Computed values

At the RPBE level, the (010) surface of ScRh3Ga2 (Cmmm) (remark: on (010), next to Ga and Rh) shows a dissociation barrier of adsorbed O$_{2}$ (RPBE) of 0.16 eV, a transition-state energy E$_{TS}$ for dissociative adsorption of O$_{2}$ with the RPBE functional of -0.65 eV and a dissociative chemisorption energy of O$_{2}$ with fragments on neighbouring sites at the RPBE level of -2.50 eV.